{"formula": "gallium mononitride", "sg": "P63mc, no. 186", "case": "ordered substitutional alloy with In occupying 1/6 of the Ga sites, wurtzite-type, uncharged Ga5InN6 cell in space group P31m, under pure shear stress along [-12-10] on (10-10), remaining stresses relaxed", "xc": "DFT-r2SCAN", "shear-induced dilatation at 21% shear strain [%]": -1.4, "shear-induced dilatation at 24.5% shear strain [%]": -2.0, "shear-induced dilatation at 28% shear strain [%]": -2.7, "shear-induced dilatation at 31.5% shear strain [%]": -3.6}
{"formula": "LiNbO3", "sg": "R3c", "case": "LiNbO3-type structure, in shear on (0001) along [1-100], other stresses relaxed", "xc": "DFT-r2SCAN", "shear-induced dilatation at 1.4% shear strain [%]": 0.0, "shear-induced dilatation at 3.5% shear strain [%]": 0.2, "shear-induced dilatation at 7% shear strain [%]": 0.7, "shear-induced dilatation at 10.5% shear strain [%]": 1.6, "shear-induced dilatation at 12.2% shear strain [%]": 2.3, "shear-induced dilatation at 14% shear strain [%]": 3.0}
{"formula": "strontium titanium trioxide", "sg": "Pm-3m, no. 221", "case": "Pm-3m perovskite, shear plane (110), shear direction [001], all other stresses zero", "xc": "DFT-r2SCAN", "remark": "in r2SCAN the structure is unstable, or nearly so, even before it's strained", "shear-induced dilatation at 1.4% shear strain [%]": 0.0, "shear-induced dilatation at 3.5% shear strain [%]": 0.0, "shear-induced dilatation at 7% shear strain [%]": 0.1, "shear-induced dilatation at 10.5% shear strain [%]": 0.2, "shear-induced dilatation at 14% shear strain [%]": 0.4, "shear-induced dilatation at 17.5% shear strain [%]": 0.7}
{"formula": "elemental tantalum", "sg": "Im-3m, no. 229", "case": "under uniaxial tension along [111], all other stress components relaxed", "xc": "DFT-r2SCAN", "remark": "the structure may change to another form before the highest stress; past the first instability in r2SCAN", "relative change in volume ΔV/V0 under 22.5% tensile strain [%]": 7.9, "relative change in volume ΔV/V0 under 25% tensile strain [%]": 9.0, "relative change in volume ΔV/V0 under 27.5% tensile strain [%]": 10.2, "relative change in volume ΔV/V0 under 30% tensile strain [%]": 11.4, "relative change in volume ΔV/V0 under 32.5% tensile strain [%]": 12.6, "relative change in volume ΔV/V0 under 35% tensile strain [%]": 13.5}
{"formula": "Si", "sg": "Fd-3m", "case": "ordered alloy with Te on 1 of 16 Si sites, neutral Si15Te cell of symmetry F-43m, in shear on (111) along [11-2], other stresses relaxed", "xc": "DFT-r2SCAN", "shear-induced dilatation at 1.4% shear strain [%]": 0.0, "shear-induced dilatation at 3.5% shear strain [%]": 0.0, "shear-induced dilatation at 7% shear strain [%]": -0.2, "shear-induced dilatation at 8.8% shear strain [%]": -0.3, "shear-induced dilatation at 10.5% shear strain [%]": -0.4, "shear-induced dilatation at 14% shear strain [%]": -0.7}
{"formula": "ruthenium monoaluminide", "sg": "Pm-3m, no. 221", "case": "shear plane (112), shear direction [11-1], remaining stresses zero", "xc": "DFT-r2SCAN", "remark": "run without spin, though a magnetic state lies lower at the highest stress; past the first instability in r2SCAN", "shear-induced dilatation at 21% shear strain [%]": 2.3, "shear-induced dilatation at 24.5% shear strain [%]": 3.2, "shear-induced dilatation at 26.5% shear strain [%]": 3.7, "shear-induced dilatation at 28% shear strain [%]": 4.1, "shear-induced dilatation at 31.5% shear strain [%]": 5.1}
{"formula": "aluminium nitride", "sg": "P63mc, no. 186", "case": "ordered substitutional alloy with P occupying 1/8 of the N sites, wurtzite-type, uncharged Al8N7P cell in space group P3m1, under pure shear stress along [-12-10] on (10-10), remaining stresses relaxed", "xc": "DFT-r2SCAN", "shear-induced dilatation at 1.4% shear strain [%]": 0.0, "shear-induced dilatation at 3.5% shear strain [%]": 0.0, "shear-induced dilatation at 7% shear strain [%]": -0.1, "shear-induced dilatation at 10.5% shear strain [%]": -0.4, "shear-induced dilatation at 14% shear strain [%]": -0.7, "shear-induced dilatation at 17.5% shear strain [%]": -1.4}
{"formula": "GaAs", "sg": "F-43m", "case": "in shear on (110) along [001], other stresses relaxed", "xc": "DFT-r2SCAN", "shear-induced dilatation at 21% shear strain [%]": 1.5, "shear-induced dilatation at 24.5% shear strain [%]": 2.2, "shear-induced dilatation at 28% shear strain [%]": 2.9, "shear-induced dilatation at 31.5% shear strain [%]": 4.3, "shear-induced dilatation at 33.2% shear strain [%]": 5.0, "shear-induced dilatation at 35% shear strain [%]": 5.9}
{"formula": "carbon", "sg": "Fd-3m, no. 227", "case": "ordered substitutional alloy with Sn occupying 1/16 of the C sites, C15Sn (F-43m), uncharged cell, stretched in the [111] direction with all other strains free to relax", "xc": "DFT-r2SCAN", "relative change in volume ΔV/V0 under 6.2% tensile strain [%]": 3.0, "relative change in volume ΔV/V0 under 7.5% tensile strain [%]": 3.4}
{"formula": "TaN", "sg": "P-6m2", "case": "WC-type structure, in tension along [2-1-10], other stresses relaxed", "xc": "DFT-r2SCAN", "relative change in volume ΔV/V0 under 15% tensile strain [%]": 8.8, "relative change in volume ΔV/V0 under 17.5% tensile strain [%]": 10.2, "relative change in volume ΔV/V0 under 20% tensile strain [%]": 11.5, "relative change in volume ΔV/V0 under 22.5% tensile strain [%]": 12.5, "relative change in volume ΔV/V0 under 25% tensile strain [%]": 13.1, "relative change in volume ΔV/V0 under 27.5% tensile strain [%]": 13.8}
{"formula": "titanium(III) nitride", "sg": "Fm-3m, no. 225", "case": "under uniaxial tension along [110], all other stress components relaxed", "xc": "DFT-r2SCAN", "remark": "past the first instability in r2SCAN", "relative change in volume ΔV/V0 under 15% tensile strain [%]": 8.1, "relative change in volume ΔV/V0 under 17.5% tensile strain [%]": 9.6, "relative change in volume ΔV/V0 under 20% tensile strain [%]": 11.0, "relative change in volume ΔV/V0 under 22.5% tensile strain [%]": 12.2, "relative change in volume ΔV/V0 under 25% tensile strain [%]": 13.7, "relative change in volume ΔV/V0 under 27.5% tensile strain [%]": 15.4}
{"formula": "calcium difluoride", "sg": "Fm-3m, no. 225", "case": "C1 (fluorite) structure, fully relaxed tensile deformation in the [100] direction", "xc": "DFT-r2SCAN", "remark": "past the first instability in r2SCAN", "relative change in volume ΔV/V0 under 42.5% tensile strain [%]": 39.5, "relative change in volume ΔV/V0 under 45% tensile strain [%]": 43.2, "relative change in volume ΔV/V0 under 47.5% tensile strain [%]": 47.1, "relative change in volume ΔV/V0 under 50% tensile strain [%]": 51.2, "relative change in volume ΔV/V0 under 52.5% tensile strain [%]": 55.5, "relative change in volume ΔV/V0 under 55% tensile strain [%]": 59.9}
{"formula": "tungsten silicide", "sg": "I4/mmm, no. 139", "case": "C11b crystal, stretched in the [001] direction, cell otherwise free to relax", "xc": "DFT-r2SCAN", "relative change in volume ΔV/V0 under 1% tensile strain [%]": 0.7, "relative change in volume ΔV/V0 under 2.5% tensile strain [%]": 1.6, "relative change in volume ΔV/V0 under 5% tensile strain [%]": 3.3, "relative change in volume ΔV/V0 under 7.5% tensile strain [%]": 4.9}
{"formula": "elemental rhodium", "sg": "Fm-3m, no. 225", "case": "one-dimensional strain normal to (100), laterally clamped", "xc": "DFT-r2SCAN", "remark": "run without spin, though a magnetic state lies lower at the highest stress", "relative change in volume ΔV/V0 under 1.2% tensile strain [%]": 1.2, "relative change in volume ΔV/V0 under 3% tensile strain [%]": 3.0, "relative change in volume ΔV/V0 under 6% tensile strain [%]": 6.0, "relative change in volume ΔV/V0 under 9% tensile strain [%]": 9.0}
{"formula": "cobalt disilicide", "sg": "Fm-3m, no. 225", "case": "fluorite lattice, stretched by the same strain in all directions in the (100) plane, thickness free to change", "xc": "DFT-r2SCAN", "relative volume change at 0.8% biaxial strain [%]": 0.6, "relative volume change at 2% biaxial strain [%]": 1.7, "relative volume change at 4% biaxial strain [%]": 3.8, "relative volume change at 6% biaxial strain [%]": 6.2, "relative volume change at 8% biaxial strain [%]": 8.8, "relative volume change at 10% biaxial strain [%]": 11.7}
{"formula": "LiTaO3", "sg": "R3c", "case": "LiNbO3-type structure, in tension along [10-11], other stresses relaxed", "xc": "DFT-r2SCAN", "remark": "past the first instability in r2SCAN", "relative change in volume ΔV/V0 under 15% tensile strain [%]": 12.3, "relative change in volume ΔV/V0 under 17.5% tensile strain [%]": 14.5, "relative change in volume ΔV/V0 under 18.9% tensile strain [%]": 15.7, "relative change in volume ΔV/V0 under 20% tensile strain [%]": 16.6, "relative change in volume ΔV/V0 under 21.2% tensile strain [%]": 17.6, "relative change in volume ΔV/V0 under 22.5% tensile strain [%]": 18.6}
{"formula": "hafnium(IV) oxide", "sg": "P21/c, no. 14", "case": "baddeleyite-type, a < b < c setting, β = 100°, relaxed (pure) shear on the (110)[001] slip system", "xc": "DFT-r2SCAN", "shear-induced dilatation at 13.6% shear strain [%]": 0.3}
{"formula": "cobalt monoaluminide", "sg": "Pm-3m, no. 221", "case": "under uniaxial tension along [111], all other stress components relaxed", "xc": "DFT-r2SCAN", "remark": "run without spin, though a magnetic state lies lower at the highest stress", "relative change in volume ΔV/V0 under 1% tensile strain [%]": 0.6, "relative change in volume ΔV/V0 under 2.5% tensile strain [%]": 1.6, "relative change in volume ΔV/V0 under 5% tensile strain [%]": 3.2, "relative change in volume ΔV/V0 under 7.5% tensile strain [%]": 4.7, "relative change in volume ΔV/V0 under 10% tensile strain [%]": 6.2, "relative change in volume ΔV/V0 under 12.5% tensile strain [%]": 7.6}
{"formula": "copper", "sg": "Fm-3m, no. 225", "case": "under uniaxial tension along [100], all other stress components relaxed", "xc": "DFT-r2SCAN", "remark": "past the first instability in r2SCAN", "relative change in volume ΔV/V0 under 25% tensile strain [%]": 11.5, "relative change in volume ΔV/V0 under 25.6% tensile strain [%]": 12.0, "relative change in volume ΔV/V0 under 26.2% tensile strain [%]": 12.4, "relative change in volume ΔV/V0 under 27.5% tensile strain [%]": 13.2, "relative change in volume ΔV/V0 under 30% tensile strain [%]": 15.1, "relative change in volume ΔV/V0 under 32.5% tensile strain [%]": 16.8}
{"formula": "indium monoarsenide", "sg": "F-43m, no. 216", "case": "under uniaxial tension along [110], all other stress components relaxed", "xc": "DFT-r2SCAN", "relative change in volume ΔV/V0 under 15% tensile strain [%]": 4.7, "relative change in volume ΔV/V0 under 17.5% tensile strain [%]": 4.9, "relative change in volume ΔV/V0 under 20% tensile strain [%]": 4.9, "relative change in volume ΔV/V0 under 22.5% tensile strain [%]": 4.4, "relative change in volume ΔV/V0 under 25% tensile strain [%]": 3.0, "relative change in volume ΔV/V0 under 27.5% tensile strain [%]": -0.3}
{"formula": "BN", "sg": "F-43m", "case": "in shear on (111) along [-1-12], other stresses relaxed", "xc": "DFT-r2SCAN", "shear-induced dilatation at 1.4% shear strain [%]": 0.0, "shear-induced dilatation at 3.5% shear strain [%]": 0.0, "shear-induced dilatation at 7% shear strain [%]": 0.1, "shear-induced dilatation at 10.5% shear strain [%]": 0.3, "shear-induced dilatation at 14% shear strain [%]": 0.5, "shear-induced dilatation at 17.5% shear strain [%]": 0.9}
{"formula": "nickel monoaluminide", "sg": "Pm-3m, no. 221", "case": "uniaxial tension along [100] superimposed on a constant hydrostatic pressure of 8 GPa, other stress components relaxed, stress and strain relative to the hydrostatic state", "xc": "DFT-r2SCAN", "remark": "past the first instability in r2SCAN", "relative change in volume ΔV/V0 under 55% tensile strain [%]": 20.1, "relative change in volume ΔV/V0 under 57.5% tensile strain [%]": 21.7, "relative change in volume ΔV/V0 under 60% tensile strain [%]": 23.3, "relative change in volume ΔV/V0 under 62.5% tensile strain [%]": 24.9, "relative change in volume ΔV/V0 under 65% tensile strain [%]": 26.5, "relative change in volume ΔV/V0 under 67.5% tensile strain [%]": 28.0}
{"formula": "scandium trialuminide", "sg": "Pm-3m, no. 221", "case": "L12 structure, in shear on (111) along [11-2], other stresses relaxed", "xc": "DFT-r2SCAN", "shear-induced dilatation at 1.4% shear strain [%]": 0.0, "shear-induced dilatation at 3.5% shear strain [%]": 0.1, "shear-induced dilatation at 7% shear strain [%]": 0.3, "shear-induced dilatation at 10.5% shear strain [%]": 0.7, "shear-induced dilatation at 14% shear strain [%]": 1.3, "shear-induced dilatation at 17.5% shear strain [%]": 1.9}
{"formula": "wolfram", "sg": "Im-3m, no. 229", "case": "under uniaxial tension along [221], all other stress components relaxed", "xc": "DFT-r2SCAN", "relative change in volume ΔV/V0 under 15% tensile strain [%]": 6.5, "relative change in volume ΔV/V0 under 17.5% tensile strain [%]": 7.7, "relative change in volume ΔV/V0 under 20% tensile strain [%]": 8.9, "relative change in volume ΔV/V0 under 22.5% tensile strain [%]": 10.1, "relative change in volume ΔV/V0 under 25% tensile strain [%]": 11.3, "relative change in volume ΔV/V0 under 27.5% tensile strain [%]": 12.2}